DFT results

At the r2SCAN+rVV10 level, the band of the umbrella of CH3 bonded to Si (3 modes per cell) at the reacting site after the step N-H* + SiMe3(NMe2) → N-SiMe3* + HNMe2 on AlN(10-10) passivated with one NH2 group on every outermost Al and one H atom on every outermost N (0.9 nm² per periodic cell) (remark: the product may have lower forms) shows a harmonic wavenumber (intensity-weighted mean) of 1262 cm-1 and a harmonic wavenumber with D in place of H of 1003 cm-1.
According to r2SCAN, nitrogen incorporated in place of oxygen in an amorphous oxide of In, Ga and Zn in the atomic ratio 3:1:2 (in place of an O atom that had two Zn neighbors at 1.93 and 1.94 Å and one In neighbor at 2.05 Å) (remark: a learned potential made the glass; not checked against measurements, and a related check on crystals missed; one site in one model) has a reaction energy of filling the O vacancy (negative if favourable) (from ½N2, charge 0 when empty and -1 when filled, Fermi level at the conduction band minimum) of 0.93 eV and a reaction energy of filling the O vacancy (negative if favourable) (from ½N2, charge +2 when empty and -1 when filled, Fermi level at the conduction band minimum) of 0.96 eV.
According to HSE06 on r2SCAN geometries, an O atom (bonded to 1 In, 1 Ga and 2 Zn; 3.22 Å from the defect) at interstitial H (charge -1; as H on metal; nearest metals Zn at 1.7 Å, In at 1.8 Å, Zn at 2.6 Å, Ga at 3.2 Å and Zn at 3.2 Å) in amorphous multicomponent oxide with In, Ga and Zn cations in a mole ratio of 1:1:4 (remark: such values missed their lab check; a learned potential made the glass; usually not the lowest form at this charge) has a quadrupole coupling C_Q of ¹⁷O of -2.97 MHz.
According to r2SCAN, HfO2 (hafnium(IV) oxide) (No. 14) (shear along [00-1] on (110) with the remaining stresses relaxed, baddeleyite cell with a < b < c and β = 100°) has a distance between the Hf-O neighbours that the load stretches most (at 0% shear strain) of 2.231 Å, a distance between the Hf-O neighbours that the load stretches most (at 1.4% shear strain) of 2.248 Å, a distance between the Hf-O neighbours that the load stretches most (at 3.5% shear strain) of 2.274 Å, a distance between the Hf-O neighbours that the load stretches most (at 7% shear strain) of 2.334 Å, a distance between the Hf-O neighbours that the load stretches most (at 8.8% shear strain) of 2.376 Å and a distance between the Hf-O neighbours that the load stretches most (at 10.5% shear strain) of 2.442 Å.
According to HSE06, Zr(Si) in beta-trisilicon tetranitride (remark: a further charge may be stable) has a highest stable charge of 0.00 e.
At the harmonic transition-state theory on optB88-vdW//rev-vdW-DF2 level, the reaction Rh(EtCp)(CO)2* + O* → Rh(cyclo[C(CHCH3)CHCHCHCH])(CO)2* + OH* on Rh(111) (remark: the same calculation in rev-vdW-DF2 missed its lab check on barriers; a ligand is bound by another atom than usual; the barrier may be too low, as DFT didn't follow the whole path) shows a log10 of the backward rate constant in s⁻¹ (300 °C, per site at unit coverages) of 3.3.
At the B3LYP-D4/C-PCM with no outer waters level, [VOCl2(H2O)3] (solvent: water) (spin-1/2, in a distorted octahedral environment) shows a bond length from V to Cl of 2.365 Å, a bond length from V to oxo of 1.583 Å, a shortest bond length from V to water of 2.078 Å and a longest bond length from V to water of 2.344 Å.
According to HSE06 on r2SCAN geometries, an O atom (bonded to 3 In and 1 Zn; 2.56 Å from the defect) at an O vacancy holding one H (charge -1; as H on metal; the missing O was bonded to 2 In, 1 Ga and 1 Zn; nearest metals In at 1.8 Å, In at 1.9 Å, In at 2.7 Å, In at 3.3 Å and Ga at 3.6 Å) in amorphous multicomponent oxide with In, Ga and Zn cations in a mole ratio of 5:1:3 (remark: such values missed their lab check; a learned potential made the glass; it may ionize in a larger cell; metals trap two of the electrons, and in HSE06 such forms are almost never as stable as charge +1) has a quadrupole coupling C_Q of ¹⁷O of 1.55 MHz.
According to HISS, molecular N2 at an interstitial site in a-InGaZnO4 (EF = E_CBM, with respect to N2(g), site bordering a void, geometry at charge 0: N2 molecule, both N atoms without metal bonds) (remark: a learned potential made the glass; not checked against measurements; without dispersion; one site in one model; includes a lasting rearrangement of the glass) has a formation energy (charge 0) of 1.12 eV.
At the detailed balance with unit sticking on RPBE//rev-vdW-DF2 level, Al(CH3)2F(ads) on Mo(110) (remark: the same calculation in rev-vdW-DF2 missed its lab check on binding energies; a pose with a barely broken bond is lower; some starts fell apart, so it may be short-lived) shows a log10 of the desorption rate constant in s⁻¹ (200 °C) of 9.7, a log10 of the desorption rate constant in s⁻¹ (300 °C) of 11.1 and a log10 of the desorption rate constant in s⁻¹ (400 °C) of 12.0.
At the r2SCAN+rVV10 level, EtCOOH adsorbed on bare TiN(100) (undissociated, 0.86 molecules/nm²) (remark: at best metastable, as a reacted form is lower in r2SCAN+rVV10) shows a net Bader charge on the adsorbate of -0.11 e and a work function change on adsorption of -0.40 eV.
At the CCSD(T)//ωB97X-D3(BJ) level, gaseous MnH (name: manganese monohydride) (remark: not checked against measurements; a ground state's spin is unsure) shows a vertical ionization energy of 7.12 eV, an adiabatic ionization energy of 7.05 eV, a vertical electron affinity of 0.79 eV and an adiabatic electron affinity of 0.81 eV.
According to PBEsol ΔSCF on HSE06 geometries, the mean line of the regular Hf atoms inside the amorphous HfO2 in a stack of La2O3 on HfO2 (both amorphous) (remark: one small model of the interface) has a difference of the Hf 4f binding energy from that of gaseous HfF4 (the solid's counted from the valence band maximum of amorphous La2O3, and the gas's from the vacuum level) of -10.06 eV.
According to r2SCAN, an O atom (bonded to 4 Ga; 3.89 Å from the defect) at an O vacancy (charge 0; the missing O was bonded to 3 Ga; nearest metals Ga at 1.5 Å, Ga at 1.7 Å, Ga at 2.2 Å, Ga at 3.3 Å and Ga at 3.5 Å) in amorphous Ga2O3 (remark: such values missed their lab check; a learned potential made the glass) has a quadrupole coupling C_Q of ¹⁷O of 2.49 MHz and a field-gradient asymmetry η of 0.80.
According to optB88-vdW//r2SCAN+rVV10, the reaction O-H* + CoCp2 → O-Co(C5H5)* + CpH (CoCp2 = bis(cyclopentadienyl)cobalt) at a full inhibitor layer of bis(dimethylamino)dimethylsilane (bound by SiMe2(NMe2)2 + H* → SiC4H12N* + C2H7N; 0.7 per nm²) on methylated amorphous SiO2 (a model of SiOCH), with 2.8 Si-CH3 and 1.4 OH per nm² (1.45 nm² cell) (remark: not checked against measurements; one patch of a glass that a learned potential made; the slab may have a lower form) has a reaction energy (from the separated reactants to the adsorbed products) of -0.11 eV and a reaction energy (from the separated reactants to the separated products) of 1.23 eV.
According to rev-vdW-DF2, the reaction CoCl* → Co* + Cl* on Co/Si-terminated CoSi(100) precovered with 15.4 Si per nm² (slab cell with a surface area of 1.17 nm²) (remark: the surface itself rearranges; the layer rearranges into a higher form than its reference, and a lower one may exist) has a Co-Cl distance in the transition state (breaking bond) of 2.86 Å, a magnitude of the transition state's imaginary frequency (rigid slab) of 47 cm-1, a net Bader charge on the adsorbate in the transition state of -1.26 e and a zero-point correction to the forward barrier of -0.01 eV.
At the HSE06 (partly with r2SCAN force constants) + T-matrix and Boltzmann transport level, Hf(Be) in α-beryllium monoxide (q = +2, defect density 1×10²⁰ cm⁻³, without phonon-carrier scattering, orientational average) (remark: the same calculation in r2SCAN missed its lab check on dopants that give free carriers; the defect's scattering is probably a little low; rough, as a distortion around the defect is nearly unstable) shows a reduction of the lattice thermal conductivity at 300 K of 67 % and an added thermal resistivity at 300 K of 5.3 m K/kW.
At the rev-vdW-DF2 level, an adlayer of PF3 on Ru/Si-terminated CsCl-type RuSi(110) (0.97 nm² cell) (remark: at best metastable in rev-vdW-DF2; a forced packing, past saturation) shows a work function (7.2 per nm²) of 5.39 eV and a mean Bader charge per adsorbate (7.2 per nm²) of -0.05 e.
At the r2SCAN+SOC + Boltzmann transport with a constant mean free path level, shandite Ni3Sn2S2 (DFT-r2SCAN optimised crystal structure) (remark: the same calculation in r2SCAN missed its lab check) shows an ordinary weak-field Hall coefficient at 295 K (negative if electron-like) (field along a) of -1.21 ×10⁻¹⁰ m³/C, an ordinary weak-field Hall coefficient at 295 K (negative if electron-like) (field along c) of -3.44 ×10⁻¹⁰ m³/C and an ordinary weak-field Hall coefficient at 295 K (negative if electron-like) (averaged over directions) of -1.96 ×10⁻¹⁰ m³/C.
According to r2SCAN+rVV10, the band of the Hf-N stretch of N bonded to two C and Hf (mixed with the rock of CH3 bonded to N; 2 modes per cell) at the reacting site after the step O-H* + Hf(NMe2)4 → O-Hf(NMe2)3* + HNMe2 on Ge(100)-(2×1), with one OH and one H on each dimer, and every OH on the same side of the row (1.3 nm² cell) (remark: the product may have lower forms) has a harmonic wavenumber (intensity-weighted mean) of 514 cm-1 and a harmonic wavenumber with D in place of H of 454 cm-1.
According to ωB97X-D3(BJ), gaseous RhCl4⁺ (singlet, cation of: rhodium tetrachloride) has a zero-point energy of 0.144 eV, a lowest harmonic wavenumber of 80 cm-1 and a highest harmonic wavenumber of 473 cm-1.
According to unimolecular rate theory on ωB97M-V//PBE0-D3(BJ), gaseous Al(CH3)ClF (10 Pa in 100 Pa of N2) (remark: this method missed its lab check on main-group rates) has a log10 of an upper bound on the total one-step unimolecular decomposition rate in s⁻¹ (100 °C) of -33.0, a log10 of an upper bound on the total one-step unimolecular decomposition rate in s⁻¹ (200 °C) of -22.3, a log10 of an upper bound on the total one-step unimolecular decomposition rate in s⁻¹ (300 °C) of -15.5, a log10 of an upper bound on the total one-step unimolecular decomposition rate in s⁻¹ (400 °C) of -10.8 and a temperature at which an upper bound on the total one-step unimolecular decomposition rate reaches 0.01 s⁻¹ of 770 °C.
At the r2SCAN level, oxygen-vacancy–sulfur complex near the interface of an amorphous HfO2 film on amorphous In3GaZn2O8 (in the amorphous HfO2, 0.1 Å away from interface 1) (remark: one site in one model; a metastable level in HSE06; the glass itself may hold the carrier; includes a wider rearrangement of the stack; the same calculation in HSE06 missed its lab check) shows a transition level above valence band of amorphous In3GaZn2O8 (+4/+3) of 0.69 eV and a transition level above valence band of amorphous In3GaZn2O8 (+3/+2) of 0.45 eV.
According to LC-ωPBE-D3(BJ)/SMD//B3LYP-D4, Si–O bond cleavage in SiF3-OGe(OH)3 (a cluster model of SiGe oxide) by aqueous OH⁻ (microsolvated by 3 extra waters, 1 mol/L etchant, associative route) (remark: this method missed its lab check) has a Gibbs energy of the third intermediate relative to the separated reactants (adduct, 25 °C) of -40.0 kJ/mol and a Gibbs energy of the product complex relative to the separated reactants (25 °C) of -74.2 kJ/mol.
At the HSE06 level, an O vacancy near the interface of orthorhombic Hf0.5Zr0.5O2(100) on amorphous SiO2 (0.3 Å into the orthorhombic Hf0.5Zr0.5O2 from interface 1, at a site bonded to 1 Hf + 1 Si + 1 Zr) (remark: one site in one model; a metastable level; this method missed its lab check) shows a transition level above valence band of orthorhombic Hf0.5Zr0.5O2 (+2/+1) of 4.64 eV, a transition level below conduction band of orthorhombic Hf0.5Zr0.5O2 (+2/+1) of 0.92 eV, a transition level above valence band of amorphous SiO2 (+2/+1) of 5.21 eV, a transition level below conduction band of amorphous SiO2 (+2/+1) of 2.26 eV, a transition level above valence band of orthorhombic Hf0.5Zr0.5O2 (+1/0) of 3.07 eV and a transition level below conduction band of orthorhombic Hf0.5Zr0.5O2 (+1/0) of 2.50 eV.
At the HSE06 on r2SCAN geometries level, an In atom (bonded to 5 O; to 6 O without the defect; 3.91 Å from the defect) at interstitial H (charge -1; as a hydroxyl; nearest metals Zn at 2.4 Å, Zn at 2.5 Å, In at 2.5 Å, Zn at 2.5 Å and In at 2.9 Å) in amorphous In-Ga-Zn oxide (In:Ga:Zn = 5:1:6) (remark: such values missed their lab check, which had only other elements; a learned potential made the glass; metals trap two of the electrons, and in HSE06 such forms are almost never as stable as charge +1; includes a lasting rearrangement of the glass) shows a quadrupole coupling C_Q of ¹¹⁵In of 96 MHz.
At the ωB97M-V/C-PCM//B3LYP-D4 level, acid hydrolysis of the Sc–N bond in the ScN cluster model Sc(OH)2(H2O)-NHSc(OH)2(H2O) by aqueous H3O⁺ (with 3 extra water molecules treated explicitly, 1 mol L⁻¹ etchant, via hydrolysis) (remark: this method missed its lab check; the change with temperature is unreliable; the metal has fewer neighbors than in many solids, so may react far more easily than its film; the metal may hold too few waters; ωB97M-V's barriers on metals are below measured ones; forms with a further bridge, which can be much lower, were left out) shows a log10 of the Eyring rate per bond in s⁻¹ (80 °C, 1 mol/L of etchant) of 2.5 and a log10 of the Eyring rate per bond in s⁻¹ (160 °C, 1 mol/L of etchant) of 4.2.
According to CCSD(T)//PBE0-D3(BJ), the gas-phase reaction Zn(allyl)Me → ZnMe + allyl (remark: not checked against measurements; the program warned about an electronic state) has a bond dissociation enthalpy at 298 K of 257.2 kJ/mol.
At the rev-vdW-DF2 level, C2H6(ads) → 2 CH3(ads) on NiSi2(111) with Si termination shows a C-C distance in the transition state (breaking bond) of 2.24 Å, a magnitude of the transition state's imaginary frequency (rigid slab) of 758 cm-1, a net Bader charge on the adsorbate in the transition state of -0.22 e and a zero-point correction to the forward barrier of -0.13 eV.
According to vdW-DF2, CHF3 adsorbed on W(110), with half a layer of O in threefold hollows (2×1) (coverage 0.88 per nm², intact) (remark: not checked against measurements) has an adsorption energy (negative if bound) of -0.27 eV.
At the RPBE on rescaled rev-vdW-DF2 geometries level, the Si-terminated IrSi(011) slab with O substituted at one Si site 4.5 Å below the surface (c > a > b cell setting) (remark: the same calculation in rev-vdW-DF2 missed its lab check on pure metals) shows a substitution energy (O taken from gaseous H2O minus H2, Si returned to solid Si) of 5.15 eV.
According to HSE06, Be(C) in diamond (carbon) has a distance from the Be atom to its nearest neighbour, C (charge +1) of 1.69 Å, a displacement of the Be atom from the lattice site (charge +1) of 0.01 Å, a distance from the Be atom to its nearest neighbour, C (charge 0) of 1.63 Å, a displacement of the Be atom from the lattice site (charge 0) of 0.06 Å, a distance from the Be atom to its nearest neighbour, C (charge -1) of 1.62 Å and a displacement of the Be atom from the lattice site (charge -1) of 0.07 Å.